Computed values

Q: What does DFT (PBEsol) give for the neutral point defect V_O (4-fold site) in Ag₂In₂GeO₆ in C2/m, #12 (33-atom host supercell, chemical potentials taken from the elemental phases)?
A: The E_form is 3.3 eV.

Task: estimate the rVV10 result for a neutral Se-on-S antisite (site 5 of 5) in HfSn3S5Se3 in Pm (36-atom cell, from the pure elements).
Answer: E_form 0.3 eV

Task: estimate the r2SCAN+SOC result for the neutral point defect V_B in lanthanum osmium boride (LaOs₂B₂) in Fddd, #70 (30-atom host supercell, chemical potentials taken from the elemental phases) (remark: doubtful: it includes the strain energy of another functional's geometry).
Answer: E_form 3.4 eV

Q: What does HSE06 hybrid DFT give for the neutral point defect V_Cd (next to 4 Te) in ordered CdS₀.₄Te₀.₆ in Imm2, #44 (30-atom host supercell, chemical potentials taken from the elemental phases) (remark: doubtful: it includes the strain energy of another functional's geometry)?
A: The E_form is 3.4 eV.

Q: What does N12 give for the neutral point defect V_Fr in francium rubidium bromide (FrRb₂Br₃) in P3̄m1, #164 (24-atom host supercell, chemical potentials taken from the elemental phases)?
A: The E_form is 4.3 eV.

Q: What does optB88-vdW give for the neutral point defect V_Nb in 2H-niobium(IV) telluride in P6₃/mmc, #194 (24-site supercell, μ_Te at the Te-rich limit) (remark: doubtful: it includes the strain energy of another functional's geometry)?
A: The E_form is 1.0 eV.

Task: estimate the PET-OMat-S (machine-learned potential) result for the neutral point defect V_Te (site 2 of 3) in HfPt₃Se₅Te₃ in P3m1, #156 (36-atom host supercell, chemical potentials taken from the elemental phases) (remark: doubtful: it includes the strain energy of another functional's geometry).
Answer: E_form 2.3 eV

Task: estimate the SCAN result for the neutral point defect Si_Ge (site 2 of 2) in SnSi₄C₃Ge₂ in P3m1, #156 (30-atom host supercell, chemical potentials taken from the elemental phases) (remark: doubtful: it includes the strain energy of another functional's geometry).
Answer: E_form -0.3 eV

Task: estimate the DFT (PBEsol) result for the neutral point defect V_Se (site 1 of 2) in a sheet of HBiSe₂O₆ (30-atom host supercell, chemical potentials taken from the elemental phases).
Answer: E_form 3.5 eV

Task: estimate the PET-OMat-S (machine-learned potential) result for the neutral point defect Ni_Au in intermetallic Ni₇Au₂ in P3̄1m, #162 (27-site supercell, μ_Au at the Au-rich limit).
Answer: E_form -0.6 eV

Q: What does PET-OMAD-S (machine-learned potential) give for a neutral Sc vacancy (8-fold site) in Sc3Ir2Cu in P4/mmm (24-atom cell, from the pure elements)?
A: The E_form is 4.0 eV.

Task: estimate the MACE-MPA-0 (machine-learned potential) result for the neutral point defect V_Sr in strontium gold aluminum germanide (SrAuAl₄Ge₂) in R3̄m, #166 (32-atom host supercell, chemical potentials taken from the elemental phases).
Answer: E_form 2.6 eV

Q: What does rev-vdW-DF2 give for the neutral point defect V_Ba (site 1 of 2) in Ba₃As₂P in P6̄2m, #189 (36-atom host supercell, chemical potentials taken from the elemental phases) (remark: doubtful: it includes the strain energy of another functional's geometry)?
A: The E_form is 4.0 eV.

Task: estimate the DFT-LDA result for a neutral Sn interstitial in Pb4Cd3SnSe8 in Pm (32-atom cell, from the pure elements) (remark: doubtful: it includes the strain energy of another functional's geometry).
Answer: E_form 0.6 eV

Task: estimate the DFT (PBEsol) result for a neutral O interstitial in Sc2Se in P-3m1 (27-atom cell, from the pure elements).
Answer: E_form -5.7 eV

Task: estimate the DFT-LDA result for the neutral point defect Ta_Zr in a sheet of zirconium tantalum selenide (Zr₂TaSe₆) (36-atom host supercell, chemical potentials taken from the elemental phases) (remark: doubtful: it includes the strain energy of another functional's geometry).
Answer: E_form 2.1 eV